Computed values

| formula | space group | method | plasma energy [eV] | root-mean-square Fermi velocity [×10⁵ m/s] | product of electrical resistivity ρ and carrier mean free path λ [×10⁻¹⁶ Ω m²] | minimum plasma frequency [eV] | maximum Drude plasma frequency [eV] | resistivity–mean free path product along the best axis [×10⁻¹⁶ Ω m²] |
|---|---|---|---|---|---|---|---|---|
| CaCrC | P4/nmm | r²SCAN+rVV10 | 2.73 | 3.20 | 23.3 | 1.61 | 3.14 | 17.7 |
| Sr2Mg3Zn2 | C2/m | r²SCAN | 4.48 | 5.67 | 15.7 | 3.32 | 5.23 | 12.4 |
| Sc₂ZrAg | Imm2 | r²SCAN | 2.64 | 2.97 | 22.7 | 1.78 | 3.33 | 15.2 |
| Ti₂CrPtN | P4/mmm | r²SCAN | 3.22 | 3.24 | 16.7 | 3.03 | 3.57 | 14.0 |